First-principles data

| formula | space group | theory | result |
|---|---|---|---|
| Pd3AuTl2Se | No. 139 | r²SCAN+rVV10 | formation energy with respect to competing phases 30 meV per atom; density of states at the Fermi level 0.24 per eV per atom |
| Cs2Pb2ClF5 | No. 99 | DFT (r2SCAN) | formation energy with respect to competing phases 18 meV per atom |
| IrTeI | No. 12 | r²SCAN+rVV10 | formation energy with respect to competing phases 41 meV per atom |
| Cu7Sb | P4/mmm | DFT (r2SCAN) | formation energy with respect to competing phases 70 meV per atom; density of states at the Fermi level 0.26 per eV per atom |
| CaAg5P | No. 129 | DFT (r2SCAN) | formation energy with respect to competing phases 50 meV per atom; density of states at the Fermi level 0.17 per eV per atom |
| RbB2F7 | No. 1 | DFT (r2SCAN) | formation energy with respect to competing phases 3 meV per atom |
| Nb3SbS6 | No. 8 | DFT (r2SCAN) | formation energy with respect to competing phases 38 meV per atom |
| CaYAgS3 | No. 160 | DFT (r2SCAN) | formation energy with respect to competing phases 30 meV per atom |
| La5Ge3N | No. 193 | r²SCAN+rVV10 | formation energy with respect to competing phases 21 meV per atom; density of states at the Fermi level 0.14 per eV per atom |
| BaAuH3 | Pm-3m | DFT (r2SCAN) | formation energy with respect to competing phases 61 meV per atom; density of states at the Fermi level 0.15 per eV per atom |
| CsCu4P2 | Cmmm | DFT (r2SCAN) | formation energy with respect to competing phases 11 meV per atom; density of states at the Fermi level 0.32 per eV per atom |
| SrTe2O6 | No. 143 | DFT (r2SCAN) | formation energy with respect to competing phases 88 meV per atom |
| Ti4MoSb | No. 123 | DFT (r2SCAN) | formation energy with respect to competing phases 123 meV per atom; density of states at the Fermi level 1.13 per eV per atom |
| NaSrBrCl2 | No. 186 | DFT (r2SCAN) | formation energy with respect to competing phases 60 meV per atom |
| BaCrSe2 | No. 63 | DFT (r2SCAN) | formation energy with respect to competing phases 29 meV per atom |
| NbSeS2 | No. 11 | r²SCAN+rVV10 | formation energy with respect to competing phases 30 meV per atom; density of states at the Fermi level 0.30 per eV per atom |
| CaZnSb2 | No. 129 | r²SCAN+rVV10 | formation energy with respect to competing phases 15 meV per atom; density of states at the Fermi level 0.13 per eV per atom |
| Ba3CaTi4O12 | No. 99 | DFT (r2SCAN) | formation energy with respect to competing phases 20 meV per atom |
| BaCO3 | P63mc | DFT (r2SCAN) | formation energy with respect to competing phases 17 meV per atom |
| MoTc3Al2B4 | No. 38 | DFT (r2SCAN) | formation energy with respect to competing phases -17 meV per atom; density of states at the Fermi level 0.29 per eV per atom |
| Li3B2C4 | No. 187 | DFT (r2SCAN) | formation energy with respect to competing phases 86 meV per atom; density of states at the Fermi level 0.05 per eV per atom |
| CuSi2P3 | No. 44 | DFT (r2SCAN) | formation energy with respect to competing phases -95 meV per atom; density of states at the Fermi level 0.05 per eV per atom |
| Y8Ru4N3 | No. 123 | r²SCAN+rVV10 | formation energy with respect to competing phases 27 meV per atom |
| LiBe2F5 | P21 | r²SCAN+rVV10 | formation energy with respect to competing phases 60 meV per atom |
| Ba2Cd3P | No. 164 | DFT (r2SCAN) | formation energy with respect to competing phases 49 meV per atom; density of states at the Fermi level 0.30 per eV per atom |
| Tc2BH | No. 194 | DFT (r2SCAN) | formation energy with respect to competing phases 15 meV per atom |
| BaBeAlI7 | P1 | r²SCAN+rVV10 | formation energy with respect to competing phases 45 meV per atom |
| Ba3ZnMoO7 | No. 63 | DFT (r2SCAN) | formation energy with respect to competing phases 0 meV per atom |
| WTe2O7 | No. 31 | r²SCAN+D4 | formation energy with respect to competing phases 65 meV per atom |
| MgTiN2 | No. 59 | hybrid DFT (HSE06) | formation energy with respect to competing phases 323 meV per atom |
| BaNb2O5 | No. 119 | DFT (r2SCAN) | formation energy with respect to competing phases 48 meV per atom; density of states at the Fermi level 0.21 per eV per atom |
| ZnIn2SeS3 | No. 11 | DFT (r2SCAN) | formation energy with respect to competing phases 3 meV per atom |